{"formula": "Rh3GeBi2", "sg": "Cm", "case": "point defect Cd_{Bi}, site fraction 1/12", "xc": "DFT-PBEsol", "density of states within about 0.4 eV of the Fermi level [states/eV per atom]": 0.525}